Simulation summary

PBE gives S substituting for I in matlockite-type BaFI [P4/nmm] (1 in 8) a lattice constant a of 4.610 Å, a lattice constant c of 8.391 Å, a mean distance from the doped site to its 18 nearest neighbours of 3.968 Å and a change in volume per atom of -2.091 %.

PBEsol gives AgCu₆KO₄ [R3̄m, #166] an elastic constant C33 of 72.47 GPa and an elastic constant C44 of 2.00 GPa.

r2SCAN+rVV10 predicts that HfN₃TiZr(010) [Imm2, #44] (film thickness 9.0 Å) has a surface energy of 1.86 J/m2.

PBEsol gives a neutral N interstitial in Nb [Im-3m] (32-atom cell, from the pure elements) a formation energy of -2.88 eV.

MACE-MPA-0 (machine-learned potential) gives neutral interstitial O (Oᵢ) in GaLaO₆Sc₂ [R3, #146] (supercell size: 40 atoms, reference: pure elements) a formation energy of 0.88 eV.

PBE gives zinc-blende cadmium oxide(110) (film thickness 7.1 Å) an electron affinity of 5.06 eV.

PBE predicts that a (001) thin film of TeO₂ (tellurium dioxide) (approximately 9 Å thick, with Si on the outermost Te sites) has an ionization potential of 6.63 eV.

PBEsol gives a neutral N interstitial in hcp Cu [P63/mmc] (under +2% of biaxial strain in the (0001) plane, 36-atom cell) a density of states within about 0.4 eV of the Fermi level of 0.291 states/eV per atom.

r2SCAN gives the (110) surface of NiW [P4/mmm] (11.2 Å film) a work function of 4.39 eV.

MACE-MPA-0 (machine-learned potential) predicts that ScInO3 [Pna21] has a formation energy of -2.65 eV/atom.

PBE gives Ge₃In₄O₁₄Si [R3̄m, #166] a density of 6.575 g/cm³, a mean distance to the nearest neighbour of 1.938 Å, a lattice constant a of 6.956 Å, a lattice constant c of 16.80 Å, a mean distance from Ge to its 6 nearest neighbours of 1.915 Å and a mean distance from Si to its 6 nearest neighbours of 1.813 Å.

PBE gives neutral La on the Nb site (La_Nb) (site 2 of 2) in LaNb₂O₈Y [C2, #5] (supercell size: 24 atoms, reference: pure elements) (remark: doubtful) a formation energy of 3.88 eV.